Simulation summary

r2SCAN predicts that Pd<sub>Ni</sub> (site 3 of 3) in Pt<sub>6</sub>Ni<sub>5</sub>P (Immm) (20% Pd substitution) has a density of states within about 0.4 eV of the Fermi energy of 0.892 states/eV per atom, a spin polarization near the Fermi level of -53.21 %, a total magnetic moment per cell of 4.989 Bohr magnetons and a largest on-site spin moment of 1.036 Bohr magnetons. PBEsol gives the (110) surface of face-centered cubic Ni (4.9 Å slab) a net magnetization of 0.7 μ_B/atom.